DFT results

With DFT (PBE), we obtain for ZrGa2-type Al2Ti a N(E) within ~0.2 eV of E_F of 0.429 states/eV per atom.

With DFT (PBEsol), we obtain for umangite (Cu3Se2) (+6.75% shear strain between [001] and [110]) a N(E) within ~0.2 eV of E_F of 0.755 states/eV per atom and an energy relative to the unstrained structure of 5.429 meV/atom.

Calculations on GeNi3Pt3Si2 (I-4m2) (+0.75% biaxial strain in the (001) plane) with DFT (PBEsol) yield a N(E) within ~0.2 eV of E_F of 0.345 states/eV per atom, an energy relative to the unstrained structure of 1.343 meV/atom and an avg. in-plane stress (+ = tension) of 1.762 GPa.

Calculations on AlAs2BiIn2 (P3m1) (at 3 GPa) with SCAN yield a N(E) within ~0.2 eV of E_F of 0.089 states/eV per atom.

Calculations on B4CoFe3 (Pm) (-3.6% biaxial strain in the (010) plane) with revTPSS yield a N(E) within ~0.2 eV of E_F of 0.660 states/eV per atom, a spin polarization near the Fermi level of -74.03 % and a largest atomic spin magnetic moment of 1.156 μB.

Calculations on MoTi (Imma) with DFT (PBE) yield a N(E) within ~0.2 eV of E_F of 1.253 states/eV per atom, a mean magnitude of the group velocity on the Fermi surface of 3.253 10⁵ m/s, a directionally averaged bare plasma frequency of 5.171 eV and a direction-averaged ρλ of 7.415 10⁻¹⁶ Ω m².

With r2SCAN meta-GGA, we obtain for Cu2NiZn (P4/mmm) (-1.5% uniaxial strain along [001]) a N(E) within ~0.2 eV of E_F of 0.267 states/eV per atom, a mean magnitude of the group velocity on the Fermi surface of 6.749 10⁵ m/s, an energy relative to the unstrained structure of 1.007 meV/atom and a σ (uniaxial, tension positive) of -1.785 GPa.

With DFT (PBE), we obtain for MoN4Ti3 (Cmmm) a N(E) within ~0.2 eV of E_F of 0.420 states/eV per atom.